Simulation summary

1. silver antimonide (Ag3Sb) [Pmm2], zinc substitutional on silver (Zn_Ag) (site 3 of 3), 4.17% Zn: DFT (PBEsol) density of states N(E) averaged over approximately EF ± 0.4 eV 0.276 states/eV per atom
2. gold gallium oxide (AuGaO2) [P63/mmc]: PW91 (remark: doubtful) density of states N(E) averaged over approximately EF ± 0.4 eV 0.061 states/eV per atom
3. zirconium titanium silicide (ZrTiSi2) [Pmc21], hafnium substitutional on zirconium (Hf_Zr), 12.5% Hf: DFT (r2SCAN) density of states N(E) averaged over approximately EF ± 0.4 eV 0.345 states/eV per atom
4. ZrTiSe4 [Cmmm]: DFT (PBEsol) density of states N(E) averaged over approximately EF ± 0.4 eV 0.262 states/eV per atom
5. Nb2CSn MAX phase: BLYP density of states N(E) averaged over approximately EF ± 0.4 eV 0.499 states/eV per atom
6. YB6 [Pm-3m], neutral C interstitial, 28-atom cell: DFT (PBE) density of states N(E) averaged over approximately EF ± 0.4 eV 0.101 states/eV per atom
7. TiMoAl6 intermetallic [P4/mmm], zirconium substitutional on titanium (Zr_Ti), under -1.2% of biaxial strain in the (001) plane, 1 in 4: DFT (PBEsol) density of states N(E) averaged over approximately EF ± 0.4 eV 0.339 states/eV per atom
8. Ta4NbC5 [C2/m], neutral H interstitial, 30-atom cell: AM05 density of states N(E) averaged over approximately EF ± 0.4 eV 0.309 states/eV per atom
9. Mo3ReS7Te [P3m1], neutral fluorine interstitial (F_i), 36-atom cell: DFT (r2SCAN) density of states N(E) averaged over approximately EF ± 0.4 eV 0.127 states/eV per atom
10. niobium tungsten molybdenum sulfide (NbWMo2S8) [P3m1], neutral molybdenum-site vacancy (V_Mo) (site 1 of 2), 36-atom cell: rev-vdW-DF2 density of states N(E) averaged over approximately EF ± 0.4 eV 0.412 states/eV per atom
11. Si3C [P-4m2], P substituting for Si (next to 2 C), 1 in 24: DFT (r2SCAN) density of states N(E) averaged over approximately EF ± 0.4 eV 0.090 states/eV per atom
12. D019 ZrNi3 [P63/mmc], neutral zirconium-site vacancy (V_Zr), 24-atom cell: SCAN density of states N(E) averaged over approximately EF ± 0.4 eV 1.087 states/eV per atom
13. NbMo2TiN4 [P2/m]: WC density of states N(E) averaged over approximately EF ± 0.4 eV 0.334 states/eV per atom
14. Ti7C3N4 [R3m], Zr substituting for Ti (site 6 of 7), 4.76% Zr: DFT (r2SCAN) density of states N(E) averaged over approximately EF ± 0.4 eV 0.299 states/eV per atom
15. hcp Al [P63/mmc], indium substitutional (In_Al), 2.08% In: r²SCAN+rVV10 (remark: doubtful) density of states N(E) averaged over approximately EF ± 0.4 eV 0.344 states/eV per atom
16. CrTaSe4 [P-6m2], neutral F interstitial, 24-atom cell: rev-vdW-DF2 density of states N(E) averaged over approximately EF ± 0.4 eV 0.481 states/eV per atom, spin polarization P close to the Fermi level -1.27 %, total spin moment ms of the cell 0.301 μB, largest atomic spin magnetic moment 0.038 μB